* O on N's site with added H near the interface of Si3N4 on the polar faces of GaN, 6.0 Å into the GaN from interface 2, the N face, (000-1), of GaN against Si3N4: HSE06 (remark: one site in one model) net magnetic moment (spin only) in charge state 0 0.00 μ_B
* gas-phase protolysis Cu(iPr-amd) + H2O2 → Cu(OOH) + HiPr-amd, HiPr-amd: N,N'-diisopropylacetamidine, iPr-amd: N,N'-diisopropylacetamidinate: collision-limit rate theory on PW6B95-D3(BJ)//ωB97X-D3(BJ) (remark: the same calculation in ωB97M-V missed its lab check on rates; no saddle was found, and the real rate may be far lower; the pair may be trapped as a complex) decadic logarithm of an upper limit on the reaction rate constant in cm³ per molecule per second at 100 °C in the high-pressure limit -14.4, decadic logarithm of an upper limit on the reaction rate constant in cm³ per molecule per second at 200 °C in the high-pressure limit -13.0, decadic logarithm of an upper limit on the reaction rate constant in cm³ per molecule per second at 300 °C in the high-pressure limit -12.0, decadic logarithm of an upper limit on the reaction rate constant in cm³ per molecule per second at 400 °C in the high-pressure limit -11.3
* Al0.5Ga0.5N(0001) otherwise covered with H, reaction NH3(g) + CH3* → NH2* + CH4(g) (exchange with a surface group; the molecule's H atom bonds to the surface group's C atom, and the rest of the molecule stays on the surface) at a surface Ga atom, H on three top atoms in four, a neighbouring Ga bears H, 1.02 nm² cell: transition-state theory on r2SCAN+rVV10 (remark: not checked against measurements; one random arrangement of the alloy) log10 of the first-order rate constant in s⁻¹ for barrier crossing from the adsorbed state at 700 °C 6.0, log10 of the first-order rate constant in s⁻¹ for barrier crossing from the adsorbed state at 900 °C 7.3, log10 of the first-order rate constant in s⁻¹ for barrier crossing from the adsorbed state at 1100 °C 8.2
* amorphous ternary oxide containing gallium and zinc in a mole ratio of 2 to 1, Ga atom (bonded to 5 O; 2.48 Å from the defect) at interstitial H (charge +1; as a hydroxyl; nearest metals Ga at 2.5 Å, Ga at 2.6 Å, Ga at 2.7 Å, Zn at 2.9 Å and Ga at 2.9 Å): LAK on r2SCAN geometries (remark: such values missed their lab check; a learned potential made the glass; includes a lasting rearrangement of the glass) C_Q (e²qQ/h) of ⁷¹Ga 10.4 MHz